Calculated properties

According to HSE06, an Ag2SnSe2Te(010) slab [Cmc21, #36] (7.5 Å film) has a mean nearest-neighbour distance of 2.581 Å, a geometric slab thickness excluding atomic radii of 5.082 Å and a separation of the closest pair of atoms of 2.505 Å.
According to rev-vdW-DF2, a two-dimensional structure of MoVS4 [C2/m, #12] (1 layer) has a work function of 6.15 eV.
At the r2SCAN level, the (101) surface of RhPdBi4 [P4/mmm] (11.6 Å film) (remark: doubtful: the k-mesh, or the interpolation on it, may be too coarse) shows a DOS near EF (about ±0.2 eV) of 0.467 states/eV per atom.
According to TM, an Ir3ZnGa2(110) slab [P4/mmm, #123] (4.3 Å film) has a work function of 4.98 eV.
According to MACE-MPA-0 (machine-learned potential), NbIr3AlSi [I4/mmm, #139] has a V/N of 14.2 Å³/atom.
According to PBEsol, a MgY2F8(010) slab [C2/m, #12] (10.5 Å film) has a calculated Eg of 6.30 eV.
At the r2SCAN level, K2TaSnO6 [Fm-3m] shows a DOS near EF (about ±0.4 eV) of 0.493 states/eV per atom.
According to HSE06, an antimony-on-tungsten substitution (Sb_W) in BaWO4 [C2/c, #15] (1 in 4) (remark: doubtful: it includes the strain energy of another functional's geometry) has an energy of substitution of 7.07 eV.
According to HSEsol+SOC, the (11-20) surface of SrNiH6 [R-3m] (7.0 Å film) (remark: doubtful: it includes the strain energy of another functional's geometry) has a γ_surf of 0.67 J/m^2.
At the HSE06 level, a SrScCuTe3(010) slab [P21/m, #11] (10.5 Å film) shows a calculated minimum direct band gap of 1.347 eV.
According to HISS, Ba2MnWO6 [I4/mmm] (remark: not the ground state; doubtful) has a calculated largest gap near EF of 2.962 eV.
At the r2SCAN+SOC level, a phosphorus-on-arsenic substitution (P_As) in Sc10Sb3As3 [P-62m, #189] (1 in 6) shows a DOS near EF (about ±0.4 eV) of 0.743 states/eV per atom.
At the HSE06 level, a La2CoAg(010) slab [P21/m, #11] (4.5 Å film) (remark: doubtful: it includes the strain energy of another functional's geometry) shows a γ_surf of 0.70 J/m^2.
According to r2SCAN, a Cs2TlAs(010) slab [P21/m, #11] (5.0 Å film) has an ionization potential (IP) of 1.57 eV.
According to r2SCAN+SOC, neutral hafnium on the zirconium site (Hf_Zr) (site 2 of 2) in ScHfZr6 [P-6m2, #187] (24-atom cell, from the pure elements) (remark: doubtful: it includes the strain energy of another functional's geometry) has an E_f of 0.03 eV.
At the PBEsol+DMFT level, the (100) surface of CoPdAs6 [C2/m] (8.4 Å film) shows a largest long-lived d-shell local moment in the paramagnetic state of 0.041 Bohr magnetons, a maximum instantaneous local moment of a d shell of 1.343 Bohr magnetons and a quasiparticle mass enhancement factor m*/mb of 1.052.
According to PBEsol, BaCu2Al [P63/mmc, #194] has a DOS near EF (about ±0.2 eV) of 0.556 states/eV per atom, a Voigt–Reuss–Hill shear modulus of 20.86 GPa, a polycrystalline Young's modulus (Hill) of 55.48 GPa, an elastic tensor component C11 of 119.2 GPa, an elastic tensor component C12 of 48.99 GPa and an elastic tensor component C13 of 23.51 GPa.
According to HISS, BeGeSb2 [I-42d, #122] has a calculated Eg of 0.70 eV.
At the r2SCAN+rVV10 level, MnVSn2Se8 [P-1, #2] (remark: not the ground state) shows a Poisson's ratio (Voigt–Reuss–Hill average) of 0.302.
At the SevenNet-0 (machine-learned potential) level, a vanadium-on-chromium substitution (site 2 of 5) in Nb3Cr5N4 [P4mm, #99] (1 in 20) shows an energy of substitution of -0.23 eV.
At the PBEsol level, Rh2AgGa2 [P4/mbm, #127] shows an elastic tensor component C33 of 294.0 GPa, an elastic tensor component C44 of 73.15 GPa, a Poisson's ratio (Voigt–Reuss–Hill average) of 0.355, a polycrystalline longitudinal sound velocity of 4.936 km/s, a transverse acoustic velocity vT in polycrystalline form of 2.343 km/s and a θD from the mean sound velocity of 321.5 K.
According to r2SCAN+SOC, a sulfur-on-tellurium substitution (S_Te) (site 1 of 3) in Sc4SiTe3 [P2/c, #13] (1 in 12) has a DOS near EF (about ±0.4 eV) of 0.453 states/eV per atom.
According to HSE06, WMoGe2 [P-6m2, #187] (remark: doubtful: it includes the strain energy of another functional's geometry) has a formation energy of 0.09 eV per atom.
At the PBEsol level, a Nb2Ni7(001) slab [C2/m, #12] (11.7 Å film) shows a DOS near EF (about ±0.2 eV) of 0.934 states/eV per atom.